{"formula": "TiAl (titanium aluminide)", "sg": "P4/mmm, #123", "case": "freestanding 0.42-nm-thick (110)-oriented thin film, indices of the four-atom cell, 3 atomic layers, both faces Al-terminated", "xc": "RPBE on rescaled r2SCAN geometries", "density of states at the Fermi level [states/(eV atom)]": 0.615}
{"formula": "clean (111) facet of Cu", "case": "reaction SiMe(NMe2)3 → C7H20N3Si* + H* (by C-H scission; SiMe(NMe2)3 = tris(dimethylamino)(methyl)silane), 0.88 nm² cell", "xc": "r2SCAN+rVV10", "C-H distance at the transition state (a bond that the reaction breaks) [Å]": 2.09, "lower bound on the transition state's imaginary frequency [cm-1]": 67, "zero-point correction to the transition-state energy (relative to the separated reactants) [eV]": -0.14}